1. MgSiN2 in Pmc21: hybrid DFT (HSE06) minimum vertical separation between the two lowest conduction bands near the CBM (HSE06, up to 5 eV) 1.79 eV
2. BeSi4O9 in C2, carriers: electrons: hybrid DFT (HSE06) minimum vertical separation between the two lowest conduction bands near the CBM (HSE06, up to 5 eV) 0.84 eV
3. Sc2Ga4O9 in C2/m, carriers: electrons: hybrid DFT (HSE06) minimum vertical separation between the two lowest conduction bands near the CBM (HSE06, up to 5 eV) 0.63 eV
4. Sr2Al(PO4)(OH)4 in I-4: hybrid DFT (HSE06) minimum vertical separation between the two lowest conduction bands near the CBM (HSE06, up to 5 eV) 1.47 eV
5. delafossite CuScO2 in R-3m: hybrid DFT (HSE06) minimum vertical separation between the two lowest conduction bands near the CBM (HSE06, up to 5 eV) 1.55 eV
6. Mg4Zn3O7 in Cmmm, carriers: electrons: hybrid DFT (HSE06) minimum vertical separation between the two lowest conduction bands near the CBM (HSE06, up to 5 eV) 1.23 eV
7. BeSiN2 in Pmc21: hybrid DFT (HSE06) minimum vertical separation between the two lowest conduction bands near the CBM (HSE06, up to 5 eV) 0.04 eV
8. ordered Ga0.5Al0.5N in I-42d: hybrid DFT (HSE06) minimum vertical separation between the two lowest conduction bands near the CBM (HSE06, up to 5 eV) 0.25 eV